Formula & Space group & System & observed & Theory & Remark & Bulk modulus [GPa] \\
\hline
Cu-Hg-Al compound Cu$_{5}$Hg$_{2}$Al & #139 & - & - & MACE-MPA-0 (machine-learned potential) & - & 103 \\
Ti3SiC & Cmcm & - & - & hybrid DFT (HSE06) & - & 183 \\
Pt-Au compound Pt$_{5}$Au & #189 & at the lattice parameters of Pt$_{5}$Cu & - & DFT (PBEsol) & - & 349 \\
Sc-Ru-Sn compound ScRuSn$_{5}$ & #123 & - & - & hybrid DFT (HSE06) & - & 85 \\
Sr$_{2}$Ti$_{2}$O$_{5}$ (strontium titanium oxide) & #123 & - & - & DFT (PBEsol) & - & 142 \\
ordered Tl$_{2}$S$_{2.5}$Te$_{0.5}$ & #87 & - & - & SevenNet-l3i5 (machine-learned potential) & - & 34 \\
Hf$_{2}$Se$_{3}$ (hafnium selenide) & #12 & - & - & DFT (PBEsol) & - & 76 \\
Au3Cu2 & R-3m & - & - & SevenNet-l3i5 (machine-learned potential) & - & 133 \\
Cd-Co compound Cd$_{6}$Co & #148 & - & - & DFT (PBEsol) & - & 80 \\
PbZrS$_{3}$ (lead zirconium sulfide) & #221 & - & - & MACE-MPA-0 (machine-learned potential) & - & 66 \\
Fe-Co-Pt-Ni compound Fe$_{3}$CoPt$_{2}$Ni$_{2}$ & #47 & - & - & EAM (force field) & - & 179 \\
Zr3AlP & Cmcm & - & - & PET-MAD-S 1.6 (machine-learned potential) & - & 115 \\
HgInPS & #160 & at the lattice parameters of HgInPSe & - & DFT (PBEsol) & - & 46 \\
Kr & #225 & - & Kr (fcc, Fm-3m): bulk modulus = 3.5 GPa (0 K, adiabatic) & r2SCAN+D3(BJ) & - & 3 \\
La-Fe-Ga compound LaFeGa$_{3}$ & #107 & - & - & PET-OMat-S (machine-learned potential) & doubtful: it relaxed to a cell whose proportions differ from the given one's by over 8% & 67 \\
Fe-Co-Ni compound Fe$_{3}$Co$_{3}$Ni$_{2}$ & #71 & - & - & DFT (r2SCAN) & - & 202 \\